Within PBEsol on r²SCAN+rVV10 geometries, a free-standing (110) film of 6 cation layers cut from rutile (P42/mnm) TiO2 (2×1 cell, bare, doped with 1 Sr for Ti and 1 O vacancy per 38 Å² cell, dopants in the second cation layer) (remark: not checked against measurements) is found to have a solution energy (taking up rock-salt SrO and giving off rutile TiO2) of 0.536 eV per Sr and a change on doping in the vacuum-level step (face near the dopants minus far face) of 0.32 eV.